Simulation summary

Q: What does a learned potential, Reuss's bound at 300 K, on a structure that the potential relaxed and DFT didn't give for NaKTe (Pnma)?
A: The MLIP-predicted bulk modulus (Reuss average) at 300 K is 18.3 GPa.

Task: estimate the a learned potential, Reuss's bound at 300 K, on a structure that the potential relaxed and DFT didn't result for Cd2Au4Sr (I4/mmm).
Answer: MLIP-predicted bulk modulus (Reuss average) at 300 K 88.7 GPa

Q: What does PET-OMat, Reuss's bound at 300 K, on a structure that the potential relaxed and DFT didn't give for AlThSm2C (P4/mmm)?
A: The MLIP-predicted bulk modulus (Reuss average) at 300 K is 73.3 GPa.

Q: What does PET-OMAD, Reuss's bound at 300 K (on a structure that the potential relaxed and DFT didn't) give for BaZr(BO3)2 (R-3)?
A: The MLIP-predicted bulk modulus (Reuss average) at 300 K is 71 GPa.

Q: What does PET-OMat, Reuss's bound at 300 K (on a structure that the potential relaxed and DFT didn't) give for Zn3Ni3Li4 (R3m)?
A: The MLIP-predicted bulk modulus (Reuss average) at 300 K is 66 GPa.

Task: estimate the PET-OMAD, Reuss's bound at 300 K (on a structure that the potential relaxed and DFT didn't) result for Ti6SbTe (Pm-3).
Answer: MLIP-predicted bulk modulus (Reuss average) at 300 K 109 GPa

Q: What does PET-OMAD, Reuss's bound at 300 K (on a structure that the potential relaxed and DFT didn't) give for GaAuZr (F-43m)?
A: The MLIP-predicted bulk modulus (Reuss average) at 300 K is 124 GPa.

Task: estimate the a learned potential, Reuss's bound at 300 K, on a structure that the potential relaxed and DFT didn't result for LaNaO2 (Fd-3m).
Answer: MLIP-predicted bulk modulus (Reuss average) at 300 K 68.2 GPa

Q: What does PET-OMat, Reuss's bound at 300 K (on a structure that the potential relaxed and DFT didn't) give for AlSmCa2O5 (P4mm)?
A: The MLIP-predicted bulk modulus (Reuss average) at 300 K is 134 GPa.

Q: What does a learned potential, Reuss's bound at 300 K, on a structure that the potential relaxed and DFT didn't give for PrPd2Hg4In3 (I4/mmm)?
A: The MLIP-predicted bulk modulus (Reuss average) at 300 K is 75.8 GPa.

Task: estimate the a learned potential, Reuss's bound at 300 K, on a structure that the potential relaxed and DFT didn't result for Nd2LuC6 (I4/mmm).
Answer: MLIP-predicted bulk modulus (Reuss average) at 300 K 104.9 GPa

Task: estimate the a learned potential, Reuss's bound at 300 K, on a structure that the potential relaxed and DFT didn't result for HoHg (Pm-3m).
Answer: MLIP-predicted bulk modulus (Reuss average) at 300 K 73.2 GPa

Task: estimate the PET-OMat, Reuss's bound at 300 K, on a structure that the potential relaxed and DFT didn't result for W2Tb2C3 (C2/m).
Answer: MLIP-predicted bulk modulus (Reuss average) at 300 K 161.6 GPa

Q: What does a learned potential, Reuss's bound at 300 K, on a structure that the potential relaxed and DFT didn't give for Ni6Co6LuB6 (R-3m)?
A: The MLIP-predicted bulk modulus (Reuss average) at 300 K is 207.2 GPa.

Task: estimate the a learned potential, Reuss's bound at 300 K, on a structure that the potential relaxed and DFT didn't result for Zr7Sn (P-6m2).
Answer: MLIP-predicted bulk modulus (Reuss average) at 300 K 100.9 GPa

Task: estimate the a learned potential, Reuss's bound at 300 K, on a structure that the potential relaxed and DFT didn't result for TiP2S6 (Fdd2).
Answer: MLIP-predicted bulk modulus (Reuss average) at 300 K 14.5 GPa